At the HSE06@PBE level, wurtzite zinc monoxide (space group P6_3mc, hexagonal) (+1.2% (0001) biaxial strain) shows a computed smallest direct gap of 2.565 eV. Measurements on unstrained ZnO (P63mc) find a band gap of 3.4 eV (0 K). At the PET-OMat-S (machine-learned potential) level, NbTiC2 (space group R-3m, rhombohedral) shows a volume of 10.8 Å³/atom.